Calculations on a dangling bond on oxygen bridging two hafnium atoms, with hydrogen introduced, near the interface of an amorphous HfO2 film on a single layer of MoS2 (1.4 Å into the a-HfO2 from interface 2) with r2SCAN+rVV10 (remark: one site in one model; shallow levels aren't counted; a lower structure may be missing) yield an equilibrium defect charge for any Fermi-level position within the band gap of monolayer MoS2 of 0.00 e.
Calculations on a near-interfacial H_i defect in the a-Al2O3/single-layer MoS2 heterostructure (ML MoS2, d = 0.1 Å from interface 2, coordinated by 1 O for q = +1 and by 1 Al for q = -1) with HSE06+D3(BJ) (remark: one site in one model; shallow levels aren't counted; includes a wider rearrangement of the stack; its depth differs with its charge) yield an equilibrium defect charge for any Fermi-level position within the band gap of monolayer MoS2 of 1 e.